formula  case  functional  remark  ¹⁷O quadrupole coupling C_Q (eQV_zz/h) [MHz]
melt-quenched amorphous InGaZnO₄ (quench rate 270 K/ps)  O atom (bonded to 1 In and 3 Zn; 3.04 Å from the defect) at an O vacancy (charge 0; the missing O was bonded to 1 In, 2 Ga and 1 Zn; nearest metals In at 1.2 Å, Ga at 1.7 Å, Ga at 2.3 Å, Zn at 2.6 Å and In at 3.6 Å)  LAK on r2SCAN geometries  such values missed their lab check; a learned potential made the glass  -2.19